Computed values

Formula; Case; Method; Remark; Result
gas-phase reaction Al(iPr-amd)Cl2 → Al(CH3)Cl2 + CH3CH(CH3)NCNCH(CH3)CH3; iPr-amd: N,N'-diisopropylacetamidinate; ωB97M-V//PBE0-D3(BJ) in PySCF; "this method missed its lab check on main-group barriers; the saddle lies below the separated products; a bond opens before this saddle, over an unknown barrier"; single-step activation enthalpy at 298 K 256.5 kJ/mol
dissociation step *Mo(C₂H₅)I₃ → *MoI₃ + *C₂H₅ on the (110) facet of Mo; -; harmonic transition-state theory on RPBE//rev-vdW-DF2; the barrier may be too low, as DFT didn't follow the whole path; "log10 k_f(200 °C) in s⁻¹ 8.2; log10 k_f(300 °C) in s⁻¹ 9.0; log10 k_f(400 °C) in s⁻¹ 9.5"
aqueous [Y(C2H3O2)(H2O)6]²⁺; "dodecahedral, singlet, ligand bound by 2 carboxyl O; ligand, in any protonation state: acetate"; B3LYP-D4/C-PCM with 12 explicit outer waters; -; "d_av(Y–O_carboxyl) 2.424 Å; mean Y–O(aqua) distance 2.403 Å; number of H-bonds donated by the solute to the outer waters 11; number of solute–outer water hydrogen bonds with the solute as acceptor 3"
a-Si₃N₄ surface bearing 4.3 NH₂ groups and 4.3 NH groups per nm²; inhibitor layer of octylphosphonic acid (bound by OctPO3H2 + NH2* → PC8H18O3* + NH3), in-plane cell area 1.16 nm²; r2SCAN+rVV10; "this method missed its lab check on layers' densities and losses; one patch of a glass that a learned potential made; the slab has a lower form"; saturation uptake per unit area, until sites run out or further molecules gain over 1.0 eV less than the first 4.3 molecules per nm²